- Pb8S7Se (P2/m), +1.5% biaxial strain in the (001) plane: HSE06 calculated smallest direct gap 0.788 eV
- V6O13 (C2/m), -1.5% biaxial strain in the (001) plane, other dimensions held: PBE (remark: doubtful) energy relative to the unstrained cell 7.878 meV/atom
- SiC<sub>3</sub>O<sub>8</sub> (P3m1, No. 156): HSE06@PBE calculated band gap 4.2 eV
- zinc telluride, +3.6% (001) biaxial strain: PBE mean electron effective mass 0.07 m_e; vs experiment: unstrained ZnTe (F-43m): electron mass 0.12 m_e (weighted average over directions)
- CuInCl4 (C2/m): PBE+D3 mean electron effective mass 0.60 m_e
- zirconium disulphide, two-dimensional structure, uniaxially strained by -1.5% along a shortest lattice vector: LDA mean distance to the nearest neighbour 2.520 Å, height between the outermost atoms 2.901 Å, shortest distance from Zr to its first shell of neighbours 2.520 Å, longest distance from Zr to its first shell of neighbours 2.531 Å, transverse strain in the plane 0.281 %
- MnZn<sub>5</sub>O<sub>6</sub> (Cm, No. 8): MACE-MPA-0 (machine-learned potential) (remark: not the ground state) shear modulus (Hill average) 35.60 GPa, Young's modulus (Hill average) 97.66 GPa, Poisson's ratio (Hill average) 0.372, longitudinal speed of sound in a polycrystal 5.788 km/s, transverse speed of sound in a polycrystal 2.615 km/s, elastic Debye temperature 376.3 K
- MgZn<sub>2</sub>Se<sub>3</sub> (P3m1, No. 156): PBE volume 25 Å³/atom
- Nb<sub>5</sub>Co<sub>11</sub> (P4mm, No. 99): MACE-MPA-0 (machine-learned potential) lowest optical phonon at the zone centre (negative if imaginary) 72.08 cm⁻¹
- LiRuCd<sub>2</sub> (Fm-3m, No. 225), with the lattice vectors of LiRuIn<sub>2</sub>: r²SCAN (remark: doubtful) density of states within about 0.2 eV of the Fermi level 0.550 states/eV per atom
- ordered In<sub>0.5</sub>Ga<sub>0.5</sub>S, two-dimensional structure: PBEsol lattice constant a 3.694 Å, mean distance to the nearest neighbour 2.427 Å, height between the outermost atoms 4.918 Å
- Cu<sub>2</sub>InGaO<sub>4</sub> (P-3m1, No. 164), [0001] axis strained uniaxially by +2%: MACE-MPA-0 (machine-learned potential) volume 13 Å³/atom